Calculated properties

Formula & Symmetry & System & experiment & Functional & Result \\
\hline
Rh2O3 & R-3c & - & Rh2O3 (III, Pbca): band gap = 1.2 eV & HSE06 & calculated minimum direct energy gap 2.71 eV \\
LiCa2AuP2 & Pnma & - & - & HSE06 & calculated minimum direct energy gap 1.12 eV; calculated electronic band gap E_g with SOC included 1.08 eV \\
NaSnP & P6_3mc & - & - & r²SCAN & mean atomic volume 25.5 A^3/atom \\
LiCuH3 & Pm-3m & - & - & anisotropic Eliashberg theory in r2SCAN & T_c (anisotropic Eliashberg, r2SCAN) 19.6 K \\
Y2MgNi2 & P4/mbm & - & - & r²SCAN & total magnetic moment per atom 0.00 μB per atom \\
MgHfB4 & Immm & - & - & r²SCAN & enthalpy of formation -0.57 eV/atom \\
CaNH & R3m & - & - & GGA-PBEsol & enthalpy of formation -0.84 eV/atom \\
ZrBeB & P-6m2 & - & - & r²SCAN & enthalpy of formation -0.63 eV/atom \\
1T-ZrTe2 & P-3m1 & - & - & r2SCAN+D4 & reflectance at 633 nm 49 %; α_sol (flat surface) 58 % \\
Ta2O5 & I-4 & - & Ta2O5 (phase not stated): band gap = 3.85 eV (crystalline) & HSE06 & calculated electronic band gap 4.42 eV \\
Ca2YAgSe4 & Cmmm & - & - & HSE06 & calculated electronic band gap 2.64 eV \\
RbTl3Br4 & Pm-3m & gap: HSE06 & - & the Bethe-Salpeter equation (on r2SCAN's bands) & E_b^BSE (lowest singlet exciton) 0.215 eV; splitting between the lowest singlet and the lowest bright exciton 0.000 meV \\